First-principles data

We ran transition-state theory on optB88-vdW//r²SCAN+rVV10 on (1,3-cyclohexadiene)(methylcyclopentadienyl)iridium adsorbed on bare (0001) face of ruthenium (supercell area 1.01 nm², p_gas = 10 Pa) (remark: not checked against measurements; crowded by its periodic images; the adsorbed molecule has a nearly broken bond) and found that its common logarithm of the fraction of sites occupied by the intact molecule at equilibrium at 250 °C, disregarding reactions is 0.0.
We ran transition-state theory on rev-vdW-DF2//r²SCAN+rVV10 on tricarbonyl(trimethylenemethane)ruthenium adsorbed on amine-functionalized monoclinic HfO2(001) bearing 3.8 bridging NH2 and 3.8 bridging OH groups per square nanometer (supercell area 1.06 nm², p_gas = 10 Pa) (remark: not checked against measurements; a lower, reacted state exists; the slab has a lower form) and found that its common logarithm of the fraction of sites occupied by the intact molecule at equilibrium at 250 °C, disregarding reactions is -9.6.
We ran transition-state theory on HSE06-D3(BJ)//r²SCAN+rVV10 on Si(NCO)4 adsorbed on a full inhibitor layer of (dimethylamino)trimethylsilane (bound by SiMe3(NMe2) + H* → SiC3H9* + C2H7N; 2.8 per nm²), less one molecule per cell, on amorphous SiO2 with 4.1 OH per 100 Å² of surface (supercell area 1.45 nm², p_gas = 10 Pa) (remark: not checked against measurements; one patch of a glass that a learned potential made; the slab has a lower form; with estimated vibrations) and found that its common logarithm of the fraction of sites occupied by the intact molecule at equilibrium at 250 °C, disregarding reactions is -5.8.
We ran transition-state theory on rev-vdW-DF2//r²SCAN+rVV10 on HfCl4 adsorbed on a full inhibitor layer of isopropanol (bound by iPrOH → C3H7O* + ½ H2; 3.4 per nm²), less one molecule per cell, on bare Cu(111) (1.48 nm² cell, gas at 10 Pa) (remark: not checked against measurements; with estimated vibrations) and found that its common logarithm of the fraction of sites occupied by the intact molecule at equilibrium at 250 °C, disregarding reactions is -7.2.
When MoCl5 adsorbed on a full inhibitor layer of (dimethylamino)dimethyl(3,3,3-trifluoropropyl)silane (bound by SiMe2(C2H4CF3)(NMe2) → SiC6H13NF3* + CH3*; 1.3 per nm²) on bare (110) face of tungsten (supercell area 1.48 nm², p_gas = 10 Pa) is calculated with transition-state theory on optB88-vdW//r²SCAN+rVV10 (remark: not checked against measurements; the inhibitors move aside, over an unknown barrier; with estimated vibrations), the common logarithm of the fraction of sites occupied by the intact molecule at equilibrium at 400 °C, disregarding reactions is 0.0.
When MoO2Cl2 adsorbed on a full inhibitor layer of phenylphosphonic acid (bound by PhPO3H2 → PC6H6O3* + ½ H2; 2.0 per nm²) on bare (110) face of molybdenum (supercell area 1.54 nm², p_gas = 10 Pa) is calculated with transition-state theory on rev-vdW-DF2//r²SCAN+rVV10 (remark: not checked against measurements; with estimated vibrations), the common logarithm of the fraction of sites occupied by the intact molecule at equilibrium at 400 °C, disregarding reactions is -0.1.
When HfCl4 adsorbed on a full inhibitor layer of octylphosphonic acid (bound by OctPO3H2 + NH2* → PC8H18O3* + NH3; 4.3 per nm²), less one molecule per cell, on a-Si3N4 with 4.3 NH2/nm² and 4.3 NH/nm² (supercell area 1.16 nm², p_gas = 10 Pa) is calculated with transition-state theory on optB88-vdW//r²SCAN+rVV10 (remark: not checked against measurements; one patch of a glass that a learned potential made; the reference layer relaxed to a lower form; the slab has a lower form; with estimated vibrations), the common logarithm of the fraction of sites occupied by the intact molecule at equilibrium at 250 °C, disregarding reactions is -8.7.
We ran transition-state theory on optB88-vdW//r²SCAN+rVV10 on (cyclopentadienyl)indium adsorbed on a full inhibitor layer of (dimethylamino)trimethylsilane (bound by SiMe3(NMe2) + H* → SiC3H9* + C2H7N; 2.7 per nm²), less one molecule per cell, on amorphous Al2O3 with 7.2 OH per 100 Å² of surface (supercell area 1.11 nm², p_gas = 10 Pa) (remark: not checked against measurements; one patch of a glass that a learned potential made; the slab has a lower form; with estimated vibrations) and found that its common logarithm of the fraction of sites occupied by the intact molecule at equilibrium at 250 °C, disregarding reactions is -3.0.
We ran transition-state theory on rev-vdW-DF2//r²SCAN+rVV10 on (ethylcyclopentadienyl)(pyrrolyl)ruthenium adsorbed on a full inhibitor layer of acetic acid (bound by AcOH → C2H3O2* + ½ H2; 5.6 per nm²), less one molecule per cell, on TiN(100) (clean surface) (supercell area 1.78 nm², p_gas = 10 Pa) (remark: not checked against measurements; its electronic state is in doubt; with estimated vibrations) and found that its common logarithm of the fraction of sites occupied by the intact molecule at equilibrium at 250 °C, disregarding reactions is -2.8.
When MoCl5 adsorbed on a full inhibitor layer of butanethiol (bound by BuSH + OH* → C4H9S* + H2O; 3.1 per nm²), less one molecule per cell, on amorphous Ta2O5 with 4.7 OH per 100 Å² of surface (supercell area 1.27 nm², p_gas = 10 Pa) is calculated with transition-state theory on HSE06-D3(BJ)//r²SCAN+rVV10 (remark: not checked against measurements; one patch of a glass that a learned potential made; the slab has a lower form; with estimated vibrations), the common logarithm of the fraction of sites occupied by the intact molecule at equilibrium at 400 °C, disregarding reactions is -2.2.
When H2 adsorbed on wurtzite CoO(0001) with 5.7 bridging OH per nm² (a model of cobalt's native oxide), carrying the product of Ru(dmbd)(CO)3 → Ru(dmbd)(CO)2* + CO (supercell area 1.40 nm², p_gas = 10 Pa) is calculated with transition-state theory on rev-vdW-DF2//r²SCAN+rVV10 (remark: not checked against measurements; this method nearly closes the oxide's gap), the common logarithm of the fraction of sites occupied by the intact molecule at equilibrium at 250 °C, disregarding reactions is -8.1.
We ran transition-state theory on optB88-vdW//r²SCAN+rVV10 on Mo(CO)6 adsorbed on TiC(100) (clean surface) (supercell area 1.21 nm², p_gas = 10 Pa) (remark: not checked against measurements) and found that its common logarithm of the fraction of sites occupied by the intact molecule at equilibrium at 250 °C, disregarding reactions is -5.2.